Simulation summary

formula  case  functional  remark  result
O-site vacancy in a low-density amorphous InGaZnO4 model (5.24 g/cm³)  168-atom sample no. 2  r2SCAN + transition-state theory  a learned potential made the glass; not checked against measurements  log10 of the defect's diffusivity in cm²/s (at 100 °C, Fermi level at the conduction band minimum, with trapping at charge 0) -20.8; log10 of the defect's diffusivity in cm²/s (at 200 °C, Fermi level at the conduction band minimum, with trapping at charge 0) -16.9; log10 of the defect's diffusivity in cm²/s (at 300 °C, Fermi level at the conduction band minimum, with trapping at charge 0) -14.3; log10 of the defect's diffusivity in cm²/s (at 400 °C, Fermi level at the conduction band minimum, with trapping at charge 0) -12.5
oxygen vacancy (V_O) in amorphous indium zinc oxide with In:Zn = 1:2  156-atom sample no. 7  HISS + transition-state theory with r2SCAN prefactors  a learned potential made the glass; not checked against measurements; the highest saddle's energy is only estimated  log10 of the defect's diffusivity in cm²/s (charge +2, at 100 °C) -18.2; log10 of the defect's diffusivity in cm²/s (charge +2, at 200 °C) -14.7; log10 of the defect's diffusivity in cm²/s (charge +2, at 300 °C) -12.4; log10 of the defect's diffusivity in cm²/s (charge +2, at 400 °C) -10.8
oxygen vacancy (V_O) in amorphous gallium zinc oxide with Ga:Zn = 1:1  162-atom sample no. 5  HISS + transition-state theory with r2SCAN prefactors  a learned potential made the glass; not checked against measurements; the highest saddle's energy is only estimated; a lower path may be missing  log10 of the defect's diffusivity in cm²/s (at 100 °C, Fermi level at the conduction band minimum, with trapping at charge 0) -36.9; log10 of the defect's diffusivity in cm²/s (at 200 °C, Fermi level at the conduction band minimum, with trapping at charge 0) -28.9; log10 of the defect's diffusivity in cm²/s (at 300 °C, Fermi level at the conduction band minimum, with trapping at charge 0) -23.8; log10 of the defect's diffusivity in cm²/s (at 400 °C, Fermi level at the conduction band minimum, with trapping at charge 0) -20.4
a-In-Ga-Zn-O (In:Ga:Zn = 1:1:4) containing an H_i defect  mean over samples  r2SCAN + transition-state theory  a learned potential made the glass; the activation energy is too high, to judge by measurements  log10 of the defect's diffusivity in cm²/s (charge +1, at 100 °C) -16.2; log10 of the defect's diffusivity in cm²/s (charge +1, at 200 °C) -13.1; log10 of the defect's diffusivity in cm²/s (charge +1, at 300 °C) -11.1; log10 of the defect's diffusivity in cm²/s (charge +1, at 400 °C) -9.6
interstitial H in amorphous In-Ga-Zn oxide (In:Ga:Zn = 1:4:1)  174-atom sample no. 6  DD-PBE0 + transition-state theory with r2SCAN prefactors  a learned potential made the glass; the activation energy is too high, to judge by measurements  log10 of the defect's diffusivity in cm²/s (at 100 °C, Fermi level at the conduction band minimum, with trapping at charge -1) -32.1; log10 of the defect's diffusivity in cm²/s (at 200 °C, Fermi level at the conduction band minimum, with trapping at charge -1) -25.5; log10 of the defect's diffusivity in cm²/s (at 300 °C, Fermi level at the conduction band minimum, with trapping at charge -1) -21.1; log10 of the defect's diffusivity in cm²/s (at 400 °C, Fermi level at the conduction band minimum, with trapping at charge -1) -18.1
H at an interstitial site in amorphous Ga-Zn oxide (Ga:Zn = 2:1 at. ratio)  mean over samples  HISS + transition-state theory with r2SCAN prefactors  a learned potential made the glass; the activation energy is too high, to judge by measurements  log10 of the defect's diffusivity in cm²/s (at 100 °C, Fermi level at the conduction band minimum, with trapping at charge -1) -26.2; log10 of the defect's diffusivity in cm²/s (at 200 °C, Fermi level at the conduction band minimum, with trapping at charge -1) -20.9; log10 of the defect's diffusivity in cm²/s (at 300 °C, Fermi level at the conduction band minimum, with trapping at charge -1) -17.4; log10 of the defect's diffusivity in cm²/s (at 400 °C, Fermi level at the conduction band minimum, with trapping at charge -1) -14.9
H at an interstitial site in amorphous In-Ga oxide (In:Ga = 2:1 at. ratio)  180-atom sample no. 4  DD-PBE0 + transition-state theory with r2SCAN prefactors  a learned potential made the glass; the activation energy is too high, to judge by measurements  log10 of the defect's diffusivity in cm²/s (charge +1, at 100 °C) -18.1; log10 of the defect's diffusivity in cm²/s (charge +1, at 200 °C) -14.7; log10 of the defect's diffusivity in cm²/s (charge +1, at 300 °C) -12.5; log10 of the defect's diffusivity in cm²/s (charge +1, at 400 °C) -10.9
interstitial H in amorphous In-Ga oxide (In:Ga = 1:2)  mean over samples  HISS + transition-state theory with r2SCAN prefactors  a learned potential made the glass; the activation energy is too high, to judge by measurements  log10 of the defect's diffusivity in cm²/s (at 100 °C, Fermi level at the conduction band minimum, with trapping at charge -1) -21.3; log10 of the defect's diffusivity in cm²/s (at 200 °C, Fermi level at the conduction band minimum, with trapping at charge -1) -17.0; log10 of the defect's diffusivity in cm²/s (at 300 °C, Fermi level at the conduction band minimum, with trapping at charge -1) -14.2; log10 of the defect's diffusivity in cm²/s (at 400 °C, Fermi level at the conduction band minimum, with trapping at charge -1) -12.3
an O vacancy in amorphous In-Ga-Zn oxide (In:Ga:Zn = 3:1:2)  mean over samples  r2SCAN + transition-state theory  a learned potential made the glass; not checked against measurements  log10 of the defect's diffusivity in cm²/s (charge +2, at 100 °C) -20.0; log10 of the defect's diffusivity in cm²/s (charge +2, at 200 °C) -16.0; log10 of the defect's diffusivity in cm²/s (charge +2, at 300 °C) -13.4; log10 of the defect's diffusivity in cm²/s (charge +2, at 400 °C) -11.6
H at an interstitial site in amorphous In-Zn oxide (In:Zn = 1:5 at. ratio)  mean over samples  HISS + transition-state theory with r2SCAN prefactors  a learned potential made the glass; the activation energy is too high, to judge by measurements  log10 of the defect's diffusivity in cm²/s (charge +1, at 100 °C) -17.8; log10 of the defect's diffusivity in cm²/s (charge +1, at 200 °C) -14.3; log10 of the defect's diffusivity in cm²/s (charge +1, at 300 °C) -12.1; log10 of the defect's diffusivity in cm²/s (charge +1, at 400 °C) -10.5
a-In-Ga-Zn-O (In:Ga:Zn = 1:1:2) containing an H_i defect  mean over samples  HSE06 (relaxed in HSE06) + transition-state theory with r2SCAN prefactors  a learned potential made the glass; the activation energy is too high, to judge by measurements  log10 of the defect's diffusivity in cm²/s (at 100 °C, Fermi level at the conduction band minimum, with trapping at charge -1) -17.9; log10 of the defect's diffusivity in cm²/s (at 200 °C, Fermi level at the conduction band minimum, with trapping at charge -1) -14.4; log10 of the defect's diffusivity in cm²/s (at 300 °C, Fermi level at the conduction band minimum, with trapping at charge -1) -12.2; log10 of the defect's diffusivity in cm²/s (at 400 °C, Fermi level at the conduction band minimum, with trapping at charge -1) -10.6
H at an interstitial site in amorphous In-Ga oxide (In:Ga = 1:5 at. ratio)  180-atom sample no. 8  HISS + transition-state theory with r2SCAN prefactors  a learned potential made the glass; the activation energy is too high, to judge by measurements  log10 of the defect's diffusivity in cm²/s (at 100 °C, Fermi level at the conduction band minimum, with trapping at charge -1) -23.1; log10 of the defect's diffusivity in cm²/s (at 200 °C, Fermi level at the conduction band minimum, with trapping at charge -1) -18.2; log10 of the defect's diffusivity in cm²/s (at 300 °C, Fermi level at the conduction band minimum, with trapping at charge -1) -15.1; log10 of the defect's diffusivity in cm²/s (at 400 °C, Fermi level at the conduction band minimum, with trapping at charge -1) -12.8
oxygen vacancy in amorphous In–Ga–Zn–O (In:Ga:Zn = 1:3:6)  154-atom sample no. 2  DD-PBE0 + transition-state theory with r2SCAN prefactors  a learned potential made the glass; not checked against measurements; corrected for the glass's own relaxation  log10 of the defect's diffusivity in cm²/s (at 100 °C, Fermi level at the conduction band minimum, with trapping at charge 0) -32.1; log10 of the defect's diffusivity in cm²/s (at 200 °C, Fermi level at the conduction band minimum, with trapping at charge 0) -25.2; log10 of the defect's diffusivity in cm²/s (at 300 °C, Fermi level at the conduction band minimum, with trapping at charge 0) -20.7; log10 of the defect's diffusivity in cm²/s (at 400 °C, Fermi level at the conduction band minimum, with trapping at charge 0) -17.5
an O vacancy in amorphous Ga-Zn oxide (Ga:Zn = 5:1)  174-atom sample no. 1  r2SCAN + transition-state theory  a learned potential made the glass; not checked against measurements; corrected for the glass's own relaxation; a lower path may be missing  log10 of the defect's diffusivity in cm²/s (charge +2, at 100 °C) -27.4; log10 of the defect's diffusivity in cm²/s (charge +2, at 200 °C) -21.9; log10 of the defect's diffusivity in cm²/s (charge +2, at 300 °C) -18.3; log10 of the defect's diffusivity in cm²/s (charge +2, at 400 °C) -15.9
H at an interstitial site in amorphous In-Ga oxide (In:Ga = 3:1 at. ratio)  180-atom sample no. 4  HSE06 (relaxed in HSE06) + transition-state theory with r2SCAN prefactors  a learned potential made the glass; the activation energy is too high, to judge by measurements  log10 of the defect's diffusivity in cm²/s (charge +1, at 100 °C) -15.6; log10 of the defect's diffusivity in cm²/s (charge +1, at 200 °C) -12.7; log10 of the defect's diffusivity in cm²/s (charge +1, at 300 °C) -10.8; log10 of the defect's diffusivity in cm²/s (charge +1, at 400 °C) -9.5
interstitial H in amorphous Ga-Zn oxide (Ga:Zn = 1:2)  156-atom sample no. 1  r2SCAN + transition-state theory  a learned potential made the glass; the activation energy is too high, to judge by measurements  log10 of the defect's diffusivity in cm²/s (at 100 °C, Fermi level at the conduction band minimum, with trapping at charge -1) -17.6; log10 of the defect's diffusivity in cm²/s (at 200 °C, Fermi level at the conduction band minimum, with trapping at charge -1) -14.4; log10 of the defect's diffusivity in cm²/s (at 300 °C, Fermi level at the conduction band minimum, with trapping at charge -1) -12.2; log10 of the defect's diffusivity in cm²/s (at 400 °C, Fermi level at the conduction band minimum, with trapping at charge -1) -10.8
interstitial H in amorphous In-Ga oxide (In:Ga = 1:1)  180-atom sample no. 3  HISS + transition-state theory with r2SCAN prefactors  a learned potential made the glass; the activation energy is too high, to judge by measurements; the highest saddle's energy is only estimated  log10 of the defect's diffusivity in cm²/s (charge +1, at 100 °C) -19.5; log10 of the defect's diffusivity in cm²/s (charge +1, at 200 °C) -15.5; log10 of the defect's diffusivity in cm²/s (charge +1, at 300 °C) -12.9; log10 of the defect's diffusivity in cm²/s (charge +1, at 400 °C) -11.1
O-vacancy defect in amorphous Ga2O3  180-atom sample no. 8  r2SCAN + transition-state theory  a learned potential made the glass; not checked against measurements  log10 of the defect's diffusivity in cm²/s (at 100 °C, Fermi level at the conduction band minimum, with trapping at charge 0) -31.3; log10 of the defect's diffusivity in cm²/s (at 200 °C, Fermi level at the conduction band minimum, with trapping at charge 0) -24.9; log10 of the defect's diffusivity in cm²/s (at 300 °C, Fermi level at the conduction band minimum, with trapping at charge 0) -20.8; log10 of the defect's diffusivity in cm²/s (at 400 °C, Fermi level at the conduction band minimum, with trapping at charge 0) -17.9
an O vacancy in amorphous In-Zn oxide (In:Zn = 1:3)  153-atom sample no. 2  r2SCAN + transition-state theory  a learned potential made the glass; not checked against measurements  log10 of the defect's diffusivity in cm²/s (charge +2, at 100 °C) -18.9; log10 of the defect's diffusivity in cm²/s (charge +2, at 200 °C) -14.9; log10 of the defect's diffusivity in cm²/s (charge +2, at 300 °C) -12.3; log10 of the defect's diffusivity in cm²/s (charge +2, at 400 °C) -10.5
interstitial H in amorphous In-Ga-Zn oxide (In:Ga:Zn = 2:1:1)  171-atom sample no. 3  DD-PBE0 + transition-state theory with r2SCAN prefactors  a learned potential made the glass; the activation energy is too high, to judge by measurements; the highest saddle's energy is only estimated  log10 of the defect's diffusivity in cm²/s (charge +1, at 100 °C) -20.0; log10 of the defect's diffusivity in cm²/s (charge +1, at 200 °C) -15.7; log10 of the defect's diffusivity in cm²/s (charge +1, at 300 °C) -13.0; log10 of the defect's diffusivity in cm²/s (charge +1, at 400 °C) -11.1
an O vacancy in amorphous In-Ga-Zn oxide (In:Ga:Zn = 5:1:3)  168-atom sample no. 1  HSE06 (relaxed in HSE06) + transition-state theory with r2SCAN prefactors  a learned potential made the glass; not checked against measurements; a lower path may be missing  log10 of the defect's diffusivity in cm²/s (charge +2, at 100 °C) -19.1; log10 of the defect's diffusivity in cm²/s (charge +2, at 200 °C) -15.7; log10 of the defect's diffusivity in cm²/s (charge +2, at 300 °C) -13.4; log10 of the defect's diffusivity in cm²/s (charge +2, at 400 °C) -11.9
a-In-Ga-Zn-O (In:Ga:Zn = 2:1:2) containing an H_i defect  161-atom sample no. 1  HSE06 (relaxed in HSE06) + transition-state theory with r2SCAN prefactors  a learned potential made the glass; the activation energy is too high, to judge by measurements  log10 of the defect's diffusivity in cm²/s (charge +1, at 100 °C) -16.1; log10 of the defect's diffusivity in cm²/s (charge +1, at 200 °C) -12.8; log10 of the defect's diffusivity in cm²/s (charge +1, at 300 °C) -10.7; log10 of the defect's diffusivity in cm²/s (charge +1, at 400 °C) -9.3
a-In-Ga-Zn-O (In:Ga:Zn = 2:2:1) containing an H_i defect  168-atom sample no. 8  HSE06 (relaxed in HSE06) + transition-state theory with r2SCAN prefactors  a learned potential made the glass; the activation energy is too high, to judge by measurements  log10 of the defect's diffusivity in cm²/s (charge +1, at 100 °C) -18.3; log10 of the defect's diffusivity in cm²/s (charge +1, at 200 °C) -14.6; log10 of the defect's diffusivity in cm²/s (charge +1, at 300 °C) -12.2; log10 of the defect's diffusivity in cm²/s (charge +1, at 400 °C) -10.5
a-In-Ga-Zn-O (In:Ga:Zn = 1:3:2) containing an H_i defect  168-atom sample no. 4  HSE06 (relaxed in HSE06) + transition-state theory with r2SCAN prefactors  a learned potential made the glass; the activation energy is too high, to judge by measurements  log10 of the defect's diffusivity in cm²/s (charge +1, at 100 °C) -18.3; log10 of the defect's diffusivity in cm²/s (charge +1, at 200 °C) -14.8; log10 of the defect's diffusivity in cm²/s (charge +1, at 300 °C) -12.4; log10 of the defect's diffusivity in cm²/s (charge +1, at 400 °C) -10.8